DFT results

At the PW6B95-D3(BJ)//ωB97X-D3(BJ) level, the oxidative addition reaction RhCl(CO)2 + CH3OH → RhH(CH3O)Cl(CO)2 in the gas phase (remark: the same calculation in ωB97M-V missed its lab check on activation energies) shows a ΔH‡(298 K) relative to separated reactants on the singlet surface of 77.3 kJ mol⁻¹.
According to PW6B95-D3(BJ)//ωB97X-D3(BJ), the gas-phase ligand exchange IrF6 + SiH3N(CH3)2 → Ir(N(CH3)2)F5 + SiH3F (remark: not checked against measurements; strong spin-orbit coupling is left out) has an enthalpy of activation at 298 K relative to the separated reactants on the quartet path of -56.1 kJ mol⁻¹.
At the r²SCAN-D4//PBE0-D3(BJ) level, the gas-phase reaction PH2(tBu) + HF → PH2F + isobutane (remark: not checked against measurements; the barrier from the reactants' complex may be much higher) shows an enthalpy of activation, ΔH‡, at T = 298 K for a single step, with separated reactants as the zero of enthalpy of 234.8 kJ mol⁻¹.
According to ωB97M-V//ωB97X-D3(BJ), the exchange reaction SiH2I2(g) + AlCl3(g) → SiHClI2(g) + AlHCl2(g) (remark: not checked against measurements) has a ΔH‡(298 K) relative to separated reactants on the singlet surface of 63.5 kJ mol⁻¹.
At the ωB97M-V//ωB97X-D3(BJ) level, the gas-phase conversion of ZrCl4 to ZrCl3I via protonolysis by HI with release of HCl (remark: this method missed its lab check on activation energies) shows a ΔH‡(298 K) relative to separated reactants on the singlet surface of 39.5 kJ mol⁻¹.
According to PBE0-D3(BJ), the gas-phase reaction SnCl4 + HF → SnFCl3 + HCl (remark: not checked against measurements; the barrier from the reactants' complex may be much higher) has an enthalpy of activation, ΔH‡, at T = 298 K for a single step, with separated reactants as the zero of enthalpy of 55.5 kJ mol⁻¹ and a ΔS‡ (298 K, 1 bar), one step, relative to separated reactants of -128 J/(mol K).
According to PBE0-D3(BJ), the gas-phase reaction GeH3(vinyl) → GeH4 + C2H2 (remark: not checked against measurements) has a ΔH^‡(298 K), single step of 373.8 kJ mol⁻¹ and a single-step entropy of activation, ΔS‡, at 298 K and 1 bar of 11 J/(mol K).
According to r²SCAN-D4//ωB97X-D3(BJ), the oxidative addition reaction Rh(CH2CHCH2)(CO)2 + Si2H6 → Rh(CH2CHCH2)(SiH3)2(CO)2 in the gas phase (remark: the same calculation in ωB97M-V missed its lab check on activation energies) has a ΔH‡(298 K) relative to separated reactants on the singlet surface of 25.8 kJ mol⁻¹.
According to PBE0-D3(BJ)//ωB97X-D3(BJ), the exchange reaction BBr3(g) + Zn(C2H5)2(g) → BBr2CH2CH3(g) + Zn(C2H5)Br(g) (remark: not checked against measurements) has a ΔH‡(298 K) relative to separated reactants on the singlet surface of 2.8 kJ mol⁻¹.
At the PW6B95-D3(BJ)//ωB97X-D3(BJ) level, the gas-phase protolysis Ru(EtCp)2 + HI → Ru(EtCp)I + EtCpH (EtCpH: 1-ethylcyclopentadiene) (remark: the same calculation in ωB97M-V missed its lab check on activation energies; the saddle lies below the separated products) shows a ΔH‡(298 K) relative to separated reactants on the singlet surface of 97.4 kJ mol⁻¹.
At the ωB97M-V//ωB97X-D3(BJ) level, the gas-phase oxygen transfer Ir(acac) + N2O → IrO(acac) + N2 (acac: acetylacetonate) (remark: this method missed its lab check on activation energies; strong spin-orbit coupling is left out) shows a ΔH‡(298 K) relative to separated reactants on the singlet surface of -59.5 kJ mol⁻¹.
At the r²SCAN-D4//ωB97X-D3(BJ) level, the gas-phase insertion SiBr4 + SiH2 → SiH2BrSiBr3 (remark: the same calculation in ωB97M-V missed its lab check on activation energies) shows a ΔH‡(298 K) relative to separated reactants on the singlet surface of -33.0 kJ mol⁻¹.
At the ωB97M-V//ωB97X-D3(BJ) level, the gas-phase reaction WF6 + SiCl(OSiH3)3 → WClF5 + SiF(OSiH3)3 (second reactant: a molecular model of a chloride; surface modeled: silica) (remark: not checked against measurements) shows a ΔH‡(298 K) relative to separated reactants on the singlet surface of 116.4 kJ mol⁻¹.
At the r²SCAN-D4//ωB97X-D3(BJ) level, the homogeneous gas-phase silylation step AlCl3 + SiH4 → Al(SiH3)Cl2 + HCl (remark: not checked against measurements; the saddle lies below the separated products) shows a ΔH‡(298 K) relative to separated reactants on the singlet surface of 134.9 kJ mol⁻¹.
At the PBE0-D3(BJ)//ωB97X-D3(BJ) level, the exchange reaction Ta(CH3)3Cl2(g) + SiH2Cl2(g) → Ta(CH3)2Cl3(g) + SiH2ClCH3(g) (remark: not checked against measurements) shows a ΔH‡(298 K) relative to separated reactants on the singlet surface of 130.4 kJ mol⁻¹.
At the ωB97M-V//ωB97X-D3(BJ) level, the oxidative addition reaction Rh(CH2CHCH2)(CO) + H2O → RhH(CH2CHCH2)(OH)(CO) in the gas phase (remark: this method missed its lab check on activation energies) shows a ΔH‡(298 K) relative to separated reactants on the singlet surface of 48.3 kJ mol⁻¹.
According to ωB97M(2)//PBE0-D3(BJ), the gas-phase reaction Rh(dmap)3 + H2 → RhH(dmap)2 + Hdmap (dmap: 1-dimethylamino-2-propoxo) (remark: not checked against measurements; oxidative addition wasn't searched) has an enthalpy of activation, ΔH‡, at T = 298 K for a single step, with separated reactants as the zero of enthalpy of 80.2 kJ mol⁻¹.
According to ωB97M-V//PBE0-D3(BJ), the gas-phase reaction GeMe3(vinyl) → GeHMe3 + C2H2 (remark: not checked against measurements) has a ΔH^‡(298 K), single step of 354.4 kJ mol⁻¹, an activation Gibbs energy ΔG‡ at 298 K and 1 bar for a single step of 354 kJ mol⁻¹, an activation Gibbs energy ΔG‡ at 500 K and 1 bar for a single step of 353 kJ mol⁻¹ and an activation Gibbs energy ΔG‡ at 700 K and 1 bar for a single step of 353 kJ mol⁻¹.
According to r²SCAN-D4//PBE0-D3(BJ), the gas-phase reaction ZrH4 + H2S → ZrH3(SH) + H2 (remark: not checked against measurements; the reactants first form a complex; the barrier from the reactants' complex may be much higher) has an enthalpy of activation, ΔH‡, at T = 298 K for a single step, with separated reactants as the zero of enthalpy of -40.4 kJ mol⁻¹.
According to CCSD(T)//PBE0-D3(BJ), the gas-phase reaction SiCl3OCH(CH2N(CH3)2)(CH3) → CH3CHCHN(CH3)CH3 + SiCl3OH (remark: the same calculation in ωB97M-V missed its lab check on main-group barriers) has a ΔH‡_298 (single step) of 238.2 kJ mol⁻¹.
At the r²SCAN-D4//ωB97X-D3(BJ) level, the gas-phase reaction WCl5 + cyclo[NHSiH2NHSiH2] → W(cyclo[NSiH2NHSiH2])Cl4 + HCl (second reactant: a molecular model of a silazane ring of two Si; surface modeled: silicon nitride) (remark: not checked against measurements; a structure keeps a stray imaginary mode; strong spin-orbit coupling is left out) shows an enthalpic barrier at 298 K from infinitely separated reactants along the doublet reaction path of -19.5 kJ mol⁻¹.
At the CCSD(T)//ωB97X-D3(BJ) level, the homogeneous gas-phase silylation step AlH(CH3)2 + SiHCl3 → AlH(SiCl3)(CH3) + CH4 (remark: not checked against measurements) shows a ΔH‡(298 K) relative to separated reactants on the singlet surface of 128.9 kJ mol⁻¹.
At the r²SCAN-D4//PBE0-D3(BJ) level, the gas-phase reaction Ti(OMe)3(OEt) → Ti(OH)(OMe)3 + C2H4 (remark: not checked against measurements) shows a ΔH^‡(298 K), single step of 246.9 kJ mol⁻¹.
According to PBE0-D3(BJ)//ωB97X-D3(BJ), the gas-phase reaction HN(CH3)2 + SiH(OSiH3)3 → H2 + Si(OSiH3)3(N(CH3)2) (second reactant: a molecular model of a hydride; surface modeled: silica) (remark: not checked against measurements) has a ΔH‡(298 K) relative to separated reactants on the singlet surface of 90.6 kJ mol⁻¹.
According to optB88-vdW//PBE0-D3(BJ), the gas-phase reaction SiCl2I2 → SiCl2 + I2 (remark: the same calculation in ωB97M-V missed its lab check on main-group barriers) has a ΔH‡_298 (single step) of 253.4 kJ mol⁻¹.
At the PW6B95-D3(BJ)//ωB97X-D3(BJ) level, the gas-phase conversion of GeCl4 to GeCl3OCH3 via protonolysis by CH3OH with release of HCl (remark: the same calculation in ωB97M-V missed its lab check on activation energies) shows a ΔH‡(298 K) relative to separated reactants on the singlet surface of 70.6 kJ mol⁻¹.
According to PBE0-D3(BJ), the gas-phase reaction GeCl3(NMe2) → GeHCl3 + MeN=CH2 (remark: not checked against measurements) has a ΔH^‡(298 K), single step of 298.0 kJ mol⁻¹ and a single-step entropy of activation, ΔS‡, at 298 K and 1 bar of 3 J/(mol K).
At the PW6B95-D3(BJ)//ωB97X-D3(BJ) level, the gas-phase oxidative addition IrCp(CO) + SiH2Cl2 → IrH(SiHCl2)Cp(CO) (remark: the same calculation in ωB97M-V missed its lab check on activation energies; strong spin-orbit coupling is left out) shows a transition-state enthalpy relative to the separated reactants at 298 K for the triplet pathway of -8.0 kJ mol⁻¹.
According to CCSD(T)//PBE0-D3(BJ), the gas-phase reaction Al(iPr)3 → AlH(iPr)2 + propene (remark: the same calculation in ωB97M-V missed its lab check) has a ΔH^‡(298 K), single step of 118.2 kJ mol⁻¹.
At the PW6B95-D3(BJ)//ωB97X-D3(BJ) level, the gas-phase reaction Si(CH3)3(OCH3) + Si(NH2)(OSiH3)3 → Si(CH3)3(NHSi(OSiH3)3) + CH3OH (second reactant: a molecular model of an amino group on oxide; surface modeled: silicon oxynitride) (remark: not checked against measurements) shows a ΔH‡(298 K) relative to separated reactants on the singlet surface of 126.3 kJ mol⁻¹.
According to ωB97M(2)//ωB97M-V, the gas-phase reaction Al(acac)3 + H2O → Al(OH)(acac)2 + Hacac (acac: acetylacetonato) (remark: not checked against measurements; the barrier from the reactants' complex may be much higher) has an enthalpy of activation, ΔH‡, at T = 298 K for a single step, with separated reactants as the zero of enthalpy of 87.8 kJ mol⁻¹.
At the PW6B95-D3(BJ)//ωB97X-D3(BJ) level, the exchange reaction Si(OCH3)4(g) + Si2H6(g) → SiH(OCH3)3(g) + CH3OSiH2SiH3(g) (remark: not checked against measurements) shows a ΔH‡(298 K) relative to separated reactants on the singlet surface of 97.1 kJ mol⁻¹.